{"formula": "diamond cubic Si", "sg": "Fd-3m", "case": "Zn on Si's site next to a vacancy of Si, net spin 1 μB at charge -1 and 2 μB at charge -2, in a metastable form at charge -2", "xc": "DFT-r2SCAN", "remark": "it has rearranged away from the named sites; the spin is unsure; one charge would lose its carrier to a band; from an extrapolated curve; such values missed their lab check", "reorganization energy in charge state -1, from the optimized geometry of charge state -2 [eV]": 0.02, "Huang-Rhys parameter for charge state -1, from the relaxed geometry of charge state -2": 0.73}
{"formula": "baddeleyite-type hafnium oxide", "case": "Ta-H pair (Ta_Hf–H_i), overall spin moment 1 μB when the defect charge is -1, 2 μB when it is -2, metastable arrangement when it is -1", "xc": "DFT-r2SCAN", "remark": "the pair isn't bound at some charges; such values missed their lab check", "reorganization energy in charge state -1, from the optimized geometry of charge state -2 [eV]": 0.77, "Huang-Rhys parameter for charge state -1, from the relaxed geometry of charge state -2": 17, "ħΩ (charge -1, -1/-2 configuration coordinate) [meV]": 36, "ħΩ (charge -2, -1/-2 configuration coordinate) [meV]": 32}
{"formula": "3C-SiC", "sg": "F-43m", "case": "interstitial Si, net spin 1 μB at charge +1 and 0 μB at charge 0", "xc": "DFT-HSE06", "remark": "one charge is never the lowest (negative U); such values missed their lab check", "reorganization energy in charge state +1, from the optimized geometry of charge state 0 [eV]": 0.30, "Huang-Rhys parameter for charge state +1, from the relaxed geometry of charge state 0": 4.1, "ħΩ (charge +1, +1/0 configuration coordinate) [meV]": 64, "reorganization energy in charge state 0, from the optimized geometry of charge state +1 [eV]": 0.28, "Huang-Rhys parameter for charge state 0, from the relaxed geometry of charge state +1": 3.9, "ħΩ (charge 0, +1/0 configuration coordinate) [meV]": 62}